- InGaZnO4 (amorphous, quench rate = 3 K/ps), O atom (neighbours Ga at 1.81 Å (which has 4 O), Zn at 1.88 Å (4 O), In at 2.10 Å (5 O); 3.72 Å from the defect) at an O vacancy holding one H (charge -1; as H on metal; the missing O was bonded to 2 In and 1 Zn; nearest metals Zn at 1.4 Å, Ga at 1.5 Å, In at 2.4 Å, Zn at 2.9 Å and Zn at 3.5 Å): r2SCAN ΔSCF (remark: not checked against measurements; a learned potential made the glass; metals trap two of the electrons, and in HSE06 such forms are almost never as stable as charge +1; without the cell's charged background, about 0.2 eV higher per unit of positive charge) core-level O 1s binding-energy shift (relative to its element's mean in the defect-free film) -0.57 eV
- amorphous SiO2 film surface with an areal OH density of 4.1/nm², reaction [C2H3O2]* + Ru(C6H6)(chd) → [C2H3O2]Ru(C6H6)* + chd (Ru(C6H6)(chd) = (benzene)(1,3-cyclohexadiene)ruthenium) at a full inhibitor layer of acetic acid (bound by AcOH + OH* → C2H3O2* + H2O; 3.4 per nm²), less one molecule per cell,, 1.45 nm² of surface per supercell: HSE06-D3(BJ)//r2SCAN+rVV10 (remark: not checked against measurements; one patch of a glass that a learned potential made; other bonds change too; the slab has a lower form) reaction energy (from the separated reactants to the separated products) 0.54 eV